Simulation summary

[DFT-LDA] Pca2₁ HfO₂ with 9.38% Si on the cation sites, σ = 0, single SQS configuration, Hf₂₉Si₃O₆₄ (remark: not checked against measurements; the polar phase is strongly distorted): cell parameter a = 5.216 angstrom, cell parameter b = 4.920 angstrom, c = 4.965 angstrom
[r2SCAN ΔSCF] amorphous In-Ga-Zn-O (In:Ga:Zn = 2:2:1), O atom (neighbours Ga at 1.86 Å (which has 4 O), Zn at 1.95 Å (4 O), Zn at 1.97 Å (4 O)), pristine, quenched model 5 (remark: not checked against measurements; a learned potential made the glass): O 1s core-level binding energy shift relative to the O average in the defect-free film = -0.10 eV
[r2SCAN + transition-state theory] interstitial H in loosely packed, low-density amorphous InGaZnO₄ (5.24 g/cm³), S4 (168-atom structural model) (remark: a learned potential made the glass; not checked against measurements): DH/DD at 100 °C = 3.4, DH/DD at 200 °C = 2.8, DH/DD at 300 °C = 2.4, DH/DD at 400 °C = 2.2
[r2SCAN+rVV10] aluminum-doped HfO₂ in the polar Pca2_1 phase, Al on 6.25% of cation sites with compensating V_O on 1.56% of O sites, (111) thin film under +1% epitaxial strain, equal biaxial, one Hf₃₀Al₂O₆₃ SQS supercell, single-domain, Cartesian 1 along the longest lattice vector of the polar cell, 3 along +P with fluorite as the zero of polarization: clamped-ion term e33^(0) = 0.54 C/m², e33 (internal-strain contribution) = -1.88 C/m², clamped-ion elastic constant C33 = 452 GPa
[ωB97M-V//ωB97X-D3(BJ)] gaseous Ta(vinyl)Cl4, name: tetrachloro(vinyl)tantalum: C 2p contribution to the hole orbital after ionisation without geometry relaxation = 77 %, Cl 3p contribution to the hole orbital after ionisation without geometry relaxation = 16 %, r_rms (ionized orbital, vertical ionization) = 1.8 angstrom
[r2SCAN-D4/SMD//B3LYP-D4] Si-N bond breaking by F⁻(aq) in SiBN modeled as a Si(OH)₃-NHBH₂ cluster, microsolvated by 3 extra waters, 1 mol/L etchant, associative route (remark: this method missed its lab check; the change with temperature is unreliable; ωB97M-V's Si-N barriers are far below those from measured etch rates): log10 of the Eyring rate constant per bond (s⁻¹) at 80 °C and 1 M etchant = -1.3
[r2SCAN meta-GGA] Σ13 (31-40) twin boundary in WC-type MoP (remark: not checked against measurements): work of separation, W_sep = 3.68 J m-2
[RPBE-D3//r2SCAN+rVV10] CF₂ on Si(110) terminated by one H atom per surface Si atom, coverage 0.80 per nm², reacted: CHF2 (with H from the surface, on Si) (remark: not checked against measurements; other products may be lower): reactive chemisorption energy, gas-phase reference (negative = exothermic) = -2.37 eV
[CCSD(T)//ωB97X-D3(BJ)] the gas-phase dissociative electron attachment e⁻ + SnMeF3 → SnMeF2⁻ + F (remark: not checked against measurements): 0 K thermochemical limit for the reaction = 2.08 eV
[transition-state theory on optB88-vdW//r2SCAN+rVV10 (no better than guessing on published processes)] bare TiSi₂(001) (C54 phase) vs OH-terminated amorphous SiO₂ (4.1 groups/nm²), initial uptake of tricarbonyl(trimethylenemethane)ruthenium after the inhibitor butanethiol (100 Pa; a full layer wherever it stays), precursor pressure at the surface 10 Pa (remark: r2SCAN+rVV10 missed its lab check on sticking probabilities; first steps on ideal surfaces, not a film's selectivity; one patch of a glass that a learned potential made; the reference surface relaxed to a lower form; the slab has a lower form; this approach missed its lab check on selectivity; uptake on TiSi2(001) is rough): log10 of the uptake rate on TiSi₂(001) over that on SiO₂ at 150 °C = -36.6
[r2SCAN on HSE06 geometries] bixbyite In2O3 (Ia-3), Fe on In's site, charge 0, spin 5/2, on the In site with 6 O at a mean 2.19 Å, about C2 symmetry, nucleus: In with 6 O at 2.12 to 2.24 Å, 3.35 Å from the atom with the most spin, mean of 2 alike (remark: the sign means little, as η is near 1): NQCC of ¹¹⁵In = -98.5 MHz
[RPBE//rev-vdW-DF2] MoO₂Cl₂ on Si-precovered Mo(110) (16.9 Si/nm²), surface cell area 1.12 nm² (remark: the same calculation in rev-vdW-DF2 missed its lab check on clean surfaces; the surface itself rearranges; the layer rearranges into a higher form than its reference, and a lower one may exist; a ligand has nearly left the adsorbed molecule): adsorption energy ΔE_ads (exothermic negative) = -0.30 eV